DFT (r2SCAN) run on orthorhombic Sn5In2V3 (Pmc2_1, #26) finished: enthalpy of formation = -0.06 eV atom⁻¹
DFT (r2SCAN) run on SrInAlO4 (Pnma) finished: enthalpy of formation = -2.71 eV atom⁻¹
r²SCAN+U run on cubic TiLa3O6 (F-43m, #216) finished: enthalpy of formation = -3.32 eV atom⁻¹
r²SCAN+rVV10 run on calcite-type MgCO3 finished: enthalpy of formation = -2.26 eV atom⁻¹; vs experiment: formation enthalpy = -1112 kJ/mol, or -2.305 eV/atom (298 K)
DFT (r2SCAN) run on monoclinic BeSrRb2H6 (P2_1, #4) finished: enthalpy of formation = -0.43 eV atom⁻¹
r²SCAN+rVV10 run on orthorhombic SnMg3P2Se2 (Pmc2_1, #26) finished: enthalpy of formation = -0.92 eV atom⁻¹
r²SCAN+rVV10 run on monoclinic Nb3P4 (C2/m, #12) finished: enthalpy of formation = -0.95 eV atom⁻¹
r²SCAN+rVV10 run on orthorhombic Fe5AsN4 (Pmm2, #25) finished: enthalpy of formation = -0.12 eV atom⁻¹
r²SCAN+U run on NaFeGa4O8 (P2/m) finished: enthalpy of formation = -2.06 eV atom⁻¹
r²SCAN+rVV10 run on monoclinic TaAuSe (P2/m, #10) finished: enthalpy of formation = -0.45 eV atom⁻¹
DFT (r2SCAN) run on MnZrGeN3 (C2) finished: enthalpy of formation = -0.87 eV atom⁻¹
r²SCAN+U run on monoclinic FeNiFr2O4 (P2_1/m, #11) finished: enthalpy of formation = -1.41 eV atom⁻¹
DFT (r2SCAN) run on In2NbO3 (P1) finished: enthalpy of formation = -1.94 eV atom⁻¹
r²SCAN+rVV10 run on triclinic HfSbSiSe6 (P-1, #2) finished: enthalpy of formation = -0.72 eV atom⁻¹
DFT (r2SCAN) run on tetragonal Ca2SiO4 (P-42m, #111) finished: enthalpy of formation = -3.11 eV atom⁻¹; vs experiment: Ca2SiO4 (β (larnite), P21/c): formation enthalpy = -2255 kJ/mol (298.15 K)
DFT (r2SCAN) run on rhombohedral InGdO2 (R-3m, #166) finished: enthalpy of formation = -2.39 eV atom⁻¹
r²SCANh run on Ti2P4TeSe11 (P1) finished: enthalpy of formation = -0.52 eV atom⁻¹
r²SCAN+U+rVV10 run on monoclinic TiAlS3 (C2/m, #12) finished: enthalpy of formation = -1.36 eV atom⁻¹
r²SCAN+rVV10 run on monoclinic SnCrAuTe5 (P2_1/m, #11) finished: enthalpy of formation = -0.19 eV atom⁻¹
r²SCAN+rVV10 run on trigonal Rh2Mg3Sb4 (P-3m1, #164) finished: enthalpy of formation = -0.46 eV atom⁻¹
r²SCAN+rVV10 run on triclinic Sb2SiS5 (P-1, #2) finished: enthalpy of formation = -0.47 eV atom⁻¹
r²SCAN+rVV10 run on orthorhombic TaRuNiTe2 (Pnma, #62) finished: enthalpy of formation = -0.34 eV atom⁻¹
DFT (r2SCAN) run on Pt4Ge (P4/nmm) finished: enthalpy of formation = -0.25 eV atom⁻¹
DFT (r2SCAN) run on Ca3Y2Sb4 (P-1) finished: enthalpy of formation = -1.29 eV atom⁻¹